Task: estimate the r²SCAN+rVV10 result for the V_Te⁰ defect in CdZn2Te3 in Cc (Te-rich).
Answer: E_f 2.82 eV